Calculated properties

Calculations on titanium at the niobium position (Ti_{Nb}) in monoclinic InNbO4 [No. 12] (under the most favorable growth conditions for the defect) with r²SCAN with HSE06 band edges (remark: further charges may be stable) yield a formation energy with the Fermi level at midgap of 0.74 eV.
Calculations on chlorine at the oxygen position (Cl_{O}) in tetragonal LaNbO4 [No. 88] (under the most favorable growth conditions for the defect) with r²SCAN with HSE06 band edges (remark: further charges may be stable) yield a formation energy with the Fermi level at midgap of 0.74 eV.
Calculations on cubic U3Pd3Sb4 [No. 220] with r²SCAN yield an average Bader volume of U of 21.9 Å^3, an average Bader volume of Pd of 20.0 Å^3 and an average Bader volume of Sb of 27.1 Å^3.
With r²SCAN with spin–orbit coupling, we obtain for hexagonal TaCoNi4 [No. 191] a magnetocrystalline anisotropy constant of -1.07 MJ/m³ and an E_MAE of -0.46 meV per magnetic atom.
Calculations on rhombohedral CuHPO4 [No. 148] (at a temperature of 300 K) with r²SCAN yield a median free path ℓ of the phonons that carry heat of 39 nm.
With r²SCAN with HSE06 band edges, we obtain for Ga2AsP(001) contacted by ScPd2Ga (remark: this method failed its lab check) a Φ_Bn of 0.70 eV and a Φ_Bp of 1.10 eV.
Calculations on Ca2Pt3Si [P63/mmc] with r²SCAN yield a principal component of the electric field gradient at the platinum site of -20.3 ×10²¹ V/m² and a Pt quadrupolar asymmetry parameter η_Q of 0.55.
With r²SCAN, we obtain for hexagonal SrNi2Ir3 [No. 191] a principal component of the electric field gradient at the iridium site of -18.4 ×10²¹ V/m², an Ir quadrupolar asymmetry parameter η_Q of 0.13, a magnitude of C_Q(Ir) of 362 MHz and a highest zero-field quadrupole resonance frequency of the Ir nuclei of 182 MHz.
Calculations on La on Ba's site in BaSi4O9 [P-6c2] (in the growth that favours it most) with r²SCAN with HSE06 band edges yield a formation energy with the Fermi level at midgap of 0.39 eV.
Calculations on holes in Cs2S2O8 [P21/c] with HSE06 with spin–orbit coupling (remark: The holes are so heavy that they may hop rather than move in bands, which the calculation assumes) yield a S at carrier concentration 1e+18 cm⁻³ and T = 600 K of 858 μV/K, a S at carrier concentration 1e+19 cm⁻³ and T = 600 K of 660 μV/K, a S at carrier concentration 1e+20 cm⁻³ and T = 600 K of 461 μV/K and a S at carrier concentration 1e+21 cm⁻³ and T = 600 K of 260 μV/K.
Calculations on rhombohedral MgB [No. 166] with r²SCAN yield a VLT (10 nm film) of 40 %.
With r²SCAN, we obtain for tetragonal Ba5Ge2Bi [No. 140] a cell volume per atom of 40.2 Å³/atom.
With r²SCAN with HSE06 band edges, we obtain for Ga on Ge's site in kyanite-type Al2GeO5 [P-1] (site 2i at 0.21 0.7 0.07, in the growth that favours it most) (remark: further charges may be stable) a formation energy with the Fermi level at midgap of 0.39 eV.
With r²SCAN with spin–orbit coupling, we obtain for tetragonal Mn6FePt [No. 123] a Fe orbital moment for magnetization along the c axis of 0.047 μ_B, an orbital contribution to the Fe magnetic moment with spins oriented along the a axis of 0.042 μ_B and an orbital contribution to the Pt magnetic moment with spins oriented along the a axis of 0.025 μ_B.
With r²SCAN with HSE06 band edges, we obtain for iron at the niobium position (Fe_{Nb}) in monoclinic YNbO4 an E_CBM - E(3-/2-) of 0.45 eV.
Calculations on chromium at the silver position (Cr_{Ag}) in triclinic Ag10Si3S11 [No. 2] (Wyckoff site 2i, x = 0.01, y = 0.27, z = 0.31) with DD-RSH-CAM yield an E(0/+) - E_VBM of 1.89 eV.
Calculations on Ag2HgHF6 [Pc] with r²SCAN yield a spin splitting between the valence band edges of 0.23 eV and an absolute difference between majority- and minority-spin CBM energies of 1.07 eV.
Calculations on trigonal KFeIO6 [No. 149] with r²SCAN yield an energy above the ground-state hull of 5 meV/atom.
With r²SCAN, we obtain for the 197Au Mössbauer spectrum of Ba2AuAl3 [Fmmm] an Au quadrupole splitting of 3.72 mm/s, a principal component of the electric field gradient at the gold site of 35.0 ×10²¹ V/m² and an Au quadrupolar asymmetry parameter η_Q of 0.05.
With r²SCAN+rVV10, we obtain for monoclinic Tl2AgHgCl6 [No. 12] a magnitude of C_Q(Hg) of 407 MHz and a highest zero-field quadrupole resonance frequency of the Hg nuclei of 205 MHz.
Calculations on tetragonal MnPd6Au [No. 123] with r²SCAN yield a magnitude of C_Q(Au) of 18.5 MHz and a highest zero-field quadrupole resonance frequency of the Au nuclei of 9.26 MHz.
Calculations on monoclinic YVO3 [No. 14] with r²SCAN+U yield a V–O nearest-neighbor distance of 1.98 Å and an Y–O nearest-neighbor distance of 2.25 Å.
With r²SCAN, we obtain for orthorhombic Fe2CrO5 [No. 63] a θ_CW of -740 K.
Calculations on amorphous Ge6Te78Se16 with r²SCAN with HSE06's shift yield a theoretical Tauc band gap of 0.727 eV.
With r²SCAN with spin–orbit coupling, we obtain for orthorhombic SnGeTe2 [No. 62] (remark: The undoped crystal's own electrons and holes change the coefficient by 10 μV/K or more up to 10¹⁸ per cm³ at 300 K, up to 10¹⁹ at 600 K and up to 10²⁰ at 900 K, and the second set's often at heavier doping and lower temperature too. Those values, of which some even have their sign reversed, hang on the gap, and on giving electrons and holes the same relaxation time. r2SCAN usually makes a gap too narrow. HSE06 gives these bands a gap of 0.47 eV) an intrinsic conductivity normalised by the relaxation time τ at 300 K of 0.024 ×10¹⁸ per Ω m s, an intrinsic conductivity normalised by the relaxation time τ at 600 K of 0.70 ×10¹⁸ per Ω m s and an intrinsic conductivity normalised by the relaxation time τ at 900 K of 2.7 ×10¹⁸ per Ω m s.
Calculations on orthorhombic BaIr2Zn5 [No. 71] with r²SCAN yield a principal component of the electric field gradient at the iridium site of -3.98 ×10²¹ V/m² and an Ir quadrupolar asymmetry parameter η_Q of 0.76.
Calculations on oxygen at the nitrogen position (O_{N}) in monoclinic Ba3NF3 [No. 11] (host decomposition products as atomic reservoirs) with r²SCAN with HSE06 band edges (remark: further charges may be stable) yield a formation energy with the Fermi level at midgap of -0.13 eV.
With r²SCAN+rVV10, we obtain for F-43m BAs(111)B on F-43m BeS(111)A, fit 4 (remark: not checked against measurements) an electron barrier from the substrate into the film of -0.51 eV.
With r²SCAN+rVV10, we obtain for monoclinic FrAuBr4 [No. 14] a principal component of the electric field gradient at the gold site of 4.57 ×10²¹ V/m², an Au quadrupolar asymmetry parameter η_Q of 0.47, a magnitude of C_Q(Au) of 60.5 MHz and a highest zero-field quadrupole resonance frequency of the Au nuclei of 31.3 MHz.
Calculations on orthorhombic VAs [No. 63] with r²SCAN with spin–orbit coupling yield a magnetocrystalline anisotropy constant of 0.18 MJ/m³ and an E_MAE of 0.036 meV per magnetic atom.
With r²SCAN+U, we obtain for monoclinic CaCuRhO4 [No. 15] a mean net atomic charge of Ca from Bader analysis of 1.60 e, a mean net atomic charge of Cu from Bader analysis of 1.13 e, a mean net atomic charge of Rh from Bader analysis of 1.57 e and a mean net atomic charge of O from Bader analysis of -1.08 e.
With r²SCAN with HSE06 band edges, we obtain for potassium at the barium position (K_{Ba}) in monoclinic BaWO4 [No. 14] (4e site at (0.5, 0.56, 0.85), most favorable growth conditions for the defect) a formation energy with the Fermi level at midgap of 0.17 eV.